Calculated properties

At the GGA-PBEsol level, double perovskite strontium aluminum tantalate (Fm-3m, #225) shows a lowest optical phonon at the zone centre (negative if imaginary) of -44.98 cm⁻¹.
According to rVV10, orthorhombic SrO4Cl2 (Ccce, #68) has a lowest optical phonon at the zone centre (negative if imaginary) of 90.11 cm⁻¹.
At the r²SCAN level, trigonal Al3In3As2Sb4 (P3m1, #156) shows a lowest optical phonon at the zone centre (negative if imaginary) of 27.22 cm⁻¹.
According to HSE06, MgCd4Se5 (R3m) has a lowest optical phonon at the zone centre (negative if imaginary) of 26.00 cm⁻¹.
According to r²SCAN, Cu2ZnSiS4 (Pc) (+1.5% biaxial strain in the (001) plane, other dimensions held) has a lowest optical phonon at the zone centre (negative if imaginary) of 70.97 cm⁻¹, a mean electronic relative permittivity of 6.711 and a long-wavelength refractive index (mean over directions) of 2.591.
At the GGA-PBEsol level, ScRu2RhB2 (Cmmm) shows a lowest optical phonon at the zone centre (negative if imaginary) of -40.59 cm⁻¹.
At the GGA-PBEsol level, orthorhombic copper germanium selenide ((001) biaxial strain, ε = +0.5%) shows a lowest optical phonon at the zone centre (negative if imaginary) of 51.76 cm⁻¹.
According to MACE-MPA-0+D3(BJ) (machine-learned potential), rhombohedral tetraarsenic triselenide (R-3m, #166) has a lowest optical phonon at the zone centre (negative if imaginary) of 50.40 cm⁻¹.
At the GGA-PBEsol level, tetragonal Pd3Co (I4/mmm, #139) shows a lowest optical phonon at the zone centre (negative if imaginary) of 150.9 cm⁻¹.
At the HSE06 level, tetragonal Al2Zn2Ca (P4/mmm, #123) shows a lowest optical phonon at the zone centre (negative if imaginary) of 131.0 cm⁻¹.
According to HSE06, tetragonal Au4Nb (I4/m, #87) (-1.6% uniaxial deformation along [001]) has a lowest optical phonon at the zone centre (negative if imaginary) of 81.69 cm⁻¹.
According to SG4, tetragonal barium thioaluminate (I422, #97) has a lowest optical phonon at the zone centre (negative if imaginary) of 44.91 cm⁻¹, a mean electronic relative permittivity of 4.661, a long-wavelength refractive index (mean over directions) of 2.159 and a birefringence (extraordinary less ordinary index) of 0.087.